Compound; Symmetry; Case; Method; Remark; Result
intermetallic RhNiCuZn; F4̄3m; (110) face, 10.2 Å thick film; DFT-LDA; doubtful: the cells may be in different spin or electronic states, so their differences needn't come from the stated change; average DOS within approximately ±0.2 eV of the Fermi level 1.410 states/eV per atom
VRh8; -; (100) film, about 8 Å thick ({110} on the underlying cubic axes), with Ir for the outermost Rh; DFT (PBEsol); -; "⟨d_NN⟩ 2.567 Å; thickness between the outermost atoms 6.513 Å; nearest-neighbor distance between a substituted site and the rest of the film 2.525 Å"
zirconium molybdenum oxide (ZrMoO₄); I4₁/amd; Hf_Zr, substitution level 1/4; HISS; -; "calculated largest gap near E_F 4.094 eV; calculated ε(lowest unoccupied) − ε(highest occupied) 4.094 eV; net spin magnetisation per cell 8 μB; maximum spin magnetic moment on a single atom 1.471 μB"
intermetallic Co₂NiCu₂; R3̄m; (101̄1) face, 4.3 Å thick film; vdW-DF2; doubtful: it includes the strain energy of another functional's geometry; E_surf 1.8 J m-2
Mg2Pb3S3Se2; R-3m; (11-20) surface, 4.0 Å film; EV93; -; calculated bandgap energy 2.6 eV
intermetallic Hf₂MoRu; P4/mmm; Hf_Ru⁰, 32-site supercell, all Δμ = 0 relative to the elemental phases; DFT (PBEsol); -; formation enthalpy 2.1 eV
La3RuIn; -; (10-10) film, about 13 Å thick (on the ordered crystal's own axes), with Lu for the outermost La; SOGGA; -; vacuum work function 3.1 eV
PdCuSn2; P-3m1; (11-20) surface, 4.1 Å film; N12; doubtful; average DOS within approximately ±0.2 eV of the Fermi level 0.468 states/eV per atom